Task: estimate the DFT (r2SCAN) result for GaSc5Zn (space group R3m).
Answer: density 4.08 g/cm³, energy above competing phases 71 meV/atom, cohesive energy 3.77 eV/atom and states at Fermi level 0.89 per eV per atom

When GaPO4 (P3121) is measured, the density is 3.57 g/cm³ (α-quartz homeotype, single crystal, 298 K).
Q: What does DFT (PBE) give for α-gallium(III) phosphate (space group P3121)?
A: The density is 3.35 g/cm³, the energy above competing phases is 12 meV/atom and the cohesive energy is 5.19 eV/atom.

Q: What does DFT (r2SCAN) give for As2BaZn (space group Imm2)?
A: The density is 5.77 g/cm³, the energy above competing phases is 23 meV/atom and the cohesive energy is 3.18 eV/atom.

Q: What does r²SCAN+rVV10 give for CsCuH3O3 (space group Cmcm)?
A: The density is 3.95 g/cm³, the energy above competing phases is 77 meV/atom and the cohesive energy is 3.69 eV/atom.

Q: What does r²SCAN+U give for FeMnO4V (space group Imma)?
A: The density is 4.89 g/cm³ and the energy above competing phases is 28 meV/atom.

Q: What does DFT (r2SCAN) give for Br3RbSr (space group Pnma)?
A: The density is 3.54 g/cm³, the energy above competing phases is 9 meV/atom and the cohesive energy is 3.57 eV/atom.

Q: What does r²SCAN+U give for Ca2F12Ni3 (space group R-3)?
A: The density is 3.66 g/cm³ and the energy above competing phases is 24 meV/atom.

Q: What does DFT (r2SCAN) give for LiMn2P2 (space group I4/mmm)?
A: The density is 3.82 g/cm³, the energy above competing phases is 89 meV/atom, the cohesive energy is 3.55 eV/atom and the states at Fermi level is 0.14 per eV per atom.

Task: estimate the DFT (r2SCAN) result for CsF6MgSc (space group F-43m).
Answer: density 3.77 g/cm³ and cohesive energy 5.09 eV/atom

Q: What does r²SCAN+U give for Co4Li7O11 (space group P1)?
A: The density is 4.39 g/cm³ and the energy above competing phases is 50 meV/atom.

Q: What does DFT (r2SCAN) give for ordered HfSb0.5As0.5 (space group P-4m2)?
A: The density is 7.69 g/cm³, the energy above competing phases is 744 meV/atom, the cohesive energy is 4.71 eV/atom and the states at Fermi level is 0.57 per eV per atom.

Task: estimate the r²SCAN+rVV10 result for I3KrMo (space group P63/mmc).
Answer: density 4.91 g/cm³, energy above competing phases 10 meV/atom and cohesive energy 2.39 eV/atom